Computed values

Within r2SCAN, Ba2Hf2Ge3O12 (space group No. 19) is found to have a ΔH_f of -2.8 eV atom⁻¹.

Within r2SCAN, Co7ZnB4 (space group No. 25) (remark: the magnetic order is undecided) is found to have a largest atom-resolved magnetic moment of 1.93 μB, a saturation magnetisation μ_0M_s of 0.21 T, an abs((N_↑ − N_↓)/(N_↑ + N_↓)) at E_F of 5 % and a magnetic energy difference ΔE = E_other − E_FM (lowest-energy other order) of -1 meV per magnetic atom.

Within r2SCAN, an AlB2-type CaSi2(11-22) slab is found to have an E_vac − E_F of 3.7 eV.

TaGe2 (space group P6222) was studied in r2SCAN, where its shear modulus μ equals 116 GPa and its E-modulus equals 282 GPa.